Computed values

- GaAl7N8 (space group Cm), Sr on Ga's site, an ordered alloy: HSE06 (remark: a lower state may be missing; not checked against measurements) spectral width of the emission at T = 300 K (e⁻ capture, initial q = 0) 0.61 eV
- cubic Si (space group Fd-3m, no. 227), Ir replacing Si at the 90° Lomer dislocation, Burgers vector 1/2⟨110⟩, line along ⟨110⟩, glide plane (001), core structure: 5/7 ring, one defect per 15.4 Å of line: dielectric-dependent r²SCAN hybrid on r²SCAN geometries (remark: the same calculation in r2SCAN missed its lab check; may be much too strong, as the cell's other dislocations add to the shear; the crystal between the cell's cores is strongly sheared) binding energy to the dislocation (positive = attractive) for a mid-gap Fermi level, charge state -1 at the core and +1 in the bulk 0.80 eV
- reaction Al(CH3CH(CH2)CH3)(acac)* → Al(CH3CH(CH2)CH3)* + acac* on Al-terminated NiAl(100), acac: acetylacetonate: harmonic transition-state theory on rev-vdW-DF2 (remark: this method missed its lab check on barriers) log10 of the forward rate constant in s⁻¹ at 200 °C 3.7, log10 of the forward rate constant in s⁻¹ at 300 °C 5.4, log10 of the forward rate constant in s⁻¹ at 400 °C 6.7, log10 of the reverse rate constant in s⁻¹ at 300 °C, per site at unit coverages 5.3
- a 4-atom Sn cluster on W(110), with half a layer of O in threefold hollows (2×1), lowest form found, unreacted with the surface: RPBE (remark: the same calculation in r2SCAN+rVV10 missed its lab check; a larger cell may hold a lower, longer shape; the flat form isn't level) E_b = [n E_adatom/slab − E_cluster/slab − (n − 1) E_slab]/n -0.14 eV, adatom detachment energy (one atom, final state an isolated adatom) -0.46 eV, average binding energy per atom of the supported cluster, free-atom reference (positive = bound) 2.69 eV, fragmentation energy into adsorbed clusters of 2 and 2 atoms -0.54 eV
- Si2H6 adsorbed on Si-terminated NbSi2(10-12) precovered with 16.9 Nb per nm², A = 1.53 nm²: rev-vdW-DF2 (remark: the surface itself rearranges; the layer rearranges into a lower form than its reference; an adsorbed state may be short-lived; it may split as it lands; the layer has a lower arrangement that the search missed; the layer is metastable) shortest Si–Nb bond length between adsorbate and surface 2.63 Å, shortest H–Nb bond length between adsorbate and surface 1.88 Å, largest Si-H bond length inside the adsorbate 1.88 Å, Si-Si bond length of the adsorbed species 2.47 Å
- cubic Rh (space group Fm-3m, no. 225), cleavage along a (111) plane doped with Nb at Rh sites, Γ_Nb = 4.0 nm⁻² (1 per 4 primitive 2D cells), cell charge q = 0, cleaved between atomic planes spaced by 2.19 Å: RPBE on rescaled r²SCAN geometries (remark: the same calculation in r2SCAN missed its lab check; may be of another magnetic state) change in relaxed ideal work of fracture per Nb atom (energy at the new surface minus that in the bulk, negative if embrittling) 0.41 eV, relative change in relaxed work of separation with respect to the pure crystal 7.0 %
- zinc-blende GaP (space group F-43m), Mg on Ga's site next to Zn on Ga's site, charge -1, spin 1/2, about Cs symmetry, nucleus: P with 2 Ga at 2.32 Å, 1 Zn at 2.36 Å and 1 Mg at 2.52 Å, with the most spin: PBEsol on HSE06 geometries (remark: probably depends on the cell's size) integrated spin magnetization in the atom's Voronoi volume 0.182 electrons
- a-Al2O3 with F coverage of 7.2 nm⁻², N atom (bonded to 2 C and Si, and to Al of the surface; N-C 1.49 Å, N-Si 1.79 Å, N-surface Al 2.22 Å) of intact adsorbed SiMe2(NMe2)2, surface concentration Γ = 0.90 nm⁻²: HSE06 ΔSCF on r²SCAN+rVV10 geometries (remark: its lab check passed, but had no case like this; one small patch, and a learned potential made the glass; the surface is metastable, as it has a lower form) BE(N 1s) relative to E_vac of the surface prior to adsorption (single-line experimental calibration) 406.36 eV